According to r2SCAN+rVV10, CsPtNpS3 (space group Cmcm) has a volume of 25.6 Å³/atom.
At the r2SCAN level, Fe4CoRhSi2 (space group P-4m2) shows a mean interband ε2 from 800 to 2500 nm of 21.
According to r2SCAN+U, Na3Mg2WO6 (space group C2/m) has a largest spin moment within a sphere of 0.44 μB.
According to r2SCAN, La2Ni4AgSn3 (space group P-4m2) has a states at the Fermi level per eV per atom of its element (La 5d) of 0.79, a states at the Fermi level per eV per atom of its element (La 4f) of 0.089, a states at the Fermi level per eV per atom of its element (Ni 3d) of 0.72, a states at the Fermi level per eV per atom of its element (Ag 4d) of 0.088, a states at the Fermi level per eV per atom of its element (Sn 5s) of 0.043 and a states at the Fermi level per eV per atom of its element (Sn 5p) of 0.54.
At the r2SCAN level, Ba7Pt5 (space group C2/m) shows a calculated band gap with spin-orbit coupling of 0.00 eV.
According to r2SCAN+rVV10, Cs2MnAlTe4 (space group Fddd) has an energy above hull of 64 meV/atom, a cohesive energy of 3.24 eV/atom, a density of 4.63 g/cm³ and a formation energy with spin-orbit coupling of -0.888 eV/atom.
At the r2SCAN level, the Mössbauer hyperfine parameters of 99Ru in Ti2Mn2RuIrSi2 (space group P-4m2) shows an isomer shift against Ru metal (Ru) of -0.19 mm/s, a quadrupole coupling (Ru) of 0.00 mm/s, a field gradient Vzz (Ru) of 0.012 ×10²¹ V/m² and a field gradient's asymmetry (Ru) of 0.00.
At the HSE06 level, K2BaCd2Te4 (space group C2/m) shows a calculated band gap of 1.94 eV.
According to r2SCAN+rVV10 shifted to the HSE06 gap, C12H22N10O8 (space group P-1) has a refractive index at long wavelengths of 1.76, an electronic permittivity of 3.11, a refractive index at 589 nm of 1.84, a birefringence at long wavelengths of 0.393, a birefringence at 589 nm of 0.526 and a Abbe number of 11.
At the r2SCAN level, PdAgAl2 (space group P4/mmm) shows an interband ε2 (0.5 eV) of 40, an interband ε2 (0.75 eV) of 8.7, an interband ε2 (1 eV) of 4.8, an interband ε2 (1.25 eV) of 5.7, an interband ε2 (1.5 eV) of 10 and an interband ε2 (2 eV) of 19.
According to r2SCAN+rVV10, Na2Pb3ThSe6 (space group C2/m) has an energy above hull of 11 meV/atom, a cohesive energy of 4.05 eV/atom, a density of 6.80 g/cm³ and a formation energy with spin-orbit coupling of -1.146 eV/atom.
At the r2SCAN level, PrIr2Ge2 (space group P4/nmm) shows a mean interband ε2 from 800 to 2500 nm of 32.
According to r2SCAN, Ag2SnF6 (space group P2_1/c) has a hydrostatic bulk modulus of 17.6 GPa.
At the r2SCAN+rVV10 level, La2MgRu (space group Cmcm) shows a reflectance (450 nm) of 51 %, a reflectance (550 nm) of 56 %, a reflectance (633 nm) of 55 % and a reflectance (650 nm) of 54 %.
According to r2SCAN, Y2Co3Ga4 (space group Fmmm) has a magnetisation of 0.10 T and a spin polarisation at Fermi level of -23 %.
At the r2SCAN level, BaMgAu2Al (space group I-4m2) shows an elastic constant (C11) of 71.2 GPa, an elastic constant (C12) of 55.9 GPa, an elastic constant (C13) of 43.2 GPa, an elastic constant (C33) of 59.9 GPa, an elastic constant (C44) of 27.8 GPa and an elastic constant (C66) of 11.9 GPa.